{"compound": "Pb4TeBr6", "space_group": "Imm2, orthorhombic", "method": "r²SCAN+rVV10", "volume [Å^3/atom]": 30.8}
{"compound": "Fe2Cr3O12", "space_group": "Pbcn, orthorhombic", "method": "r²SCAN+U+rVV10", "volume [Å^3/atom]": 14.2}
{"compound": "zinc selenite", "space_group": "Pbca, orthorhombic", "method": "r²SCAN", "compression modulus [GPa]": 57}
{"compound": "Mg2P7Br", "space_group": "P-31m, trigonal", "method": "r²SCAN", "density [g cm⁻³]": 1.98, "energy relative to competing phases [meV/atom]": 100, "cohesive energy per atom [eV/atom]": 3.30}
{"compound": "ditungsten boride", "space_group": "P3221, trigonal", "method": "r²SCAN", "calculated energy gap [eV]": 0.00, "measured": "W2B (I4/mcm): band gap = 0 eV (a metal, no gap)"}
{"compound": "Na2Ir2O7", "space_group": "I41md", "system": "(114) surface", "method": "r²SCAN", "surface formation energy [J m⁻²]": 0.95}
{"compound": "yellow-phase rubidium tin iodide", "space_group": "Pnma, orthorhombic", "method": "r²SCAN+rVV10", "E_form [eV/atom]": -1.01}
{"compound": "Zr3RuOs2B3", "space_group": "Pmma", "method": "r²SCAN", "volume [Å^3/atom]": 13.3}
{"compound": "radium carbonate(100) surface", "space_group": "P21/m, monoclinic", "method": "r²SCAN+rVV10", "surface formation energy [J m⁻²]": 0.49}
{"compound": "Ge7Se12F4", "space_group": "P-4", "method": "HSE06+D3", "calculated energy gap [eV]": 2.55}
{"compound": "TaIr3PtAu", "space_group": "C2/m, monoclinic", "method": "r²SCAN", "density [g cm⁻³]": 20.73, "energy relative to competing phases [meV/atom]": 92, "cohesive energy per atom [eV/atom]": 6.83, "electronic DOS g(EF) [per eV per atom]": 0.55}
{"compound": "CrICl(010) surface", "space_group": "Pmmn, orthorhombic", "method": "r²SCAN+rVV10", "surface formation energy [J m⁻²]": 0.16}
{"compound": "Sc7O6N3", "space_group": "P-31m", "system": "neutral N vacancy, N-rich", "method": "r²SCAN", "E_form [eV]": 3.61}
{"compound": "LiSrP(11-20) surface", "space_group": "P63/mmc, hexagonal", "method": "r²SCAN", "surface formation energy [J m⁻²]": 0.78}
{"compound": "magnesium molybdate(001) surface", "space_group": "P-1, triclinic", "method": "r²SCAN", "VBM depth below vacuum [eV]": 7.92}
{"compound": "Na2HgSiO4", "space_group": "Pc", "method": "the study of doping limits (r²SCAN, against HSE06's band edges)", "p-type doping limit above the VBM [eV]": 1.17, "EC − EF at the n-type doping limit [eV]": 0.63}